DFT results

According to r²SCAN, Hf6InAl (space group P4/mmm, tetragonal) has a wavelength (dip in reflectance) of 700 nm and a reflectance (dip in reflectance) of 57 %.
At the r²SCAN level, YPd5Sn (space group P4/mmm, tetragonal) shows a wavelength (dip in reflectance) of 420 nm and a reflectance (dip in reflectance) of 46 %.
According to r²SCAN, Sc3Au4Ga4 (space group Immm, orthorhombic) has a wavelength (dip in reflectance) of 580 nm and a reflectance (dip in reflectance) of 47 %.
At the r²SCAN level, BaLaCuSi3 (space group Fmmm, orthorhombic) shows a wavelength (dip in reflectance) of 660 nm and a reflectance (dip in reflectance) of 40 %.
According to r²SCAN, ScFe3C (space group Pm-3m, cubic) has a wavelength (dip in reflectance) of 460 nm and a reflectance (dip in reflectance) of 39 %.
At the r²SCAN level, TaMnCoIr (space group Pmmm) shows a wavelength (dip in reflectance) of 600 nm and a reflectance (dip in reflectance) of 49 %.
At the r²SCAN level, TiRhPtZn (space group F-43m, cubic) shows a wavelength (dip in reflectance) of 560 nm and a reflectance (dip in reflectance) of 42 %.
At the r²SCAN level, DyOs2 (space group P63/mmc) shows a wavelength (dip in reflectance) of 480 nm and a reflectance (dip in reflectance) of 56 %.
At the r²SCAN level, SrCa2Mg2 (space group P4/mbm, tetragonal) shows a wavelength (dip in reflectance) of 630 nm and a reflectance (dip in reflectance) of 62 %.
According to r²SCAN, Ca4C3S (space group P1, triclinic) has a wavelength (dip in reflectance) of 610 nm and a reflectance (dip in reflectance) of 22 %.
According to r²SCAN, HfZr2Pt9 (space group P4/mmm, tetragonal) has a wavelength (dip in reflectance) of 540 nm and a reflectance (dip in reflectance) of 54 %.
At the r²SCAN level, Sc3Ag2Ga4 (space group C2/m, monoclinic) shows a wavelength (dip in reflectance) of 420 nm and a reflectance (dip in reflectance) of 46 %.
According to r²SCAN, TmOsB4 (space group Pbam, orthorhombic) has a wavelength (dip in reflectance) of 690 nm and a reflectance (dip in reflectance) of 37 %.
At the r²SCAN level, Sc8C3NSe3 (space group R-3m, rhombohedral) shows a wavelength (dip in reflectance) of 410 nm and a reflectance (dip in reflectance) of 31 %.
According to r²SCAN, Mn5Co4Ru (space group P4/mmm) has a wavelength (dip in reflectance) of 650 nm and a reflectance (dip in reflectance) of 46 %.
At the r²SCAN level, Ra (space group Im-3m) shows a wavelength (dip in reflectance) of 710 nm and a reflectance (dip in reflectance) of 55 %.